The recoil ejection of H from the surface of initially bare Ge(100), with buckled dimers (p(2×2)), then modified (added HCl: 3.1 per nm²) (kick along the outward normal to the H atom, which has 1 H-Ge bond to the surface and lies 0.52 Å below the highest atom, 1.28 nm² cell at 0 K, one trajectory after a recoil of 3.32 eV) was studied in r²SCAN molecular dynamics, where its force on H at 2.27 fs (positive back toward the surface) equals 2.78 eV/Å, its force on H at 5.33 fs (positive back toward the surface) equals 1.69 eV/Å, its force on H at 9.97 fs (positive back toward the surface) equals 0.67 eV/Å and its force on H at 16.59 fs (positive back toward the surface) equals 0.25 eV/Å.